Calculations on Sr2CdAsSb [No. 36] ((010)-plane biaxial strain: +0.5%) with DFT-HSE06 yield a V/N of 31.8 A^3/atom.
Calculations on Ba2SrPd6Sn3 [No. 12] with BLYP yield a V/N of 27.3 A^3/atom.
With DFT-PBEsol, we obtain for ordered LiBa0.5Sr0.5Sb [No. 164] a V/N of 28.8 A^3/atom.
Calculations on NbPtCu2 [P4/mmm] with BLYP yield a V/N of 15.8 A^3/atom.
With N12, we obtain for Sb3AsNb4O16 [No. 1] a V/N of 13.7 A^3/atom.
With DFT-r2SCAN, we obtain for Ba6ZrSe5S3 [Fmm2] a V/N of 35.7 A^3/atom.
Calculations on V2CAsP [P2/m] with DFT (LDA) yield a V/N of 11.8 A^3/atom.
Calculations on Hf2TiRh9 [P-3m1] with DFT-PBEsol yield a V/N of 14.4 A^3/atom.
Calculations on Y2RuNiZn [Imm2] (+2% biaxial strain in the (001) plane) with DFT-HSE06 yield a V/N of 19.6 A^3/atom.
With DFT-PBEsol, we obtain for BaC2 [C2/c] a V/N of 22.5 A^3/atom.
Calculations on Al2WO6 [No. 162] ((0001)-plane biaxial strain: -3.6%) with PET-OMat-S (machine-learned potential) yield a V/N of 9.2 A^3/atom.
With DFT-r2SCAN, we obtain for SrPdCd4 [No. 187] a V/N of 23.4 A^3/atom.
With DFT-HSE06, we obtain for K2Pb2S3 [C2/m] a V/N of 33.3 A^3/atom.
With DFT-PBEsol, we obtain for Sc2InYN4 [R-3m] a V/N of 12.3 A^3/atom.
Calculations on magnesium hexafluorostannate (MgSnF6) [No. 148] with DFT-r2SCAN yield a V/N of 11.4 A^3/atom.
Calculations on FeGaGe [No. 216] with PET-OMat-S (machine-learned potential) yield a V/N of 15.3 A^3/atom.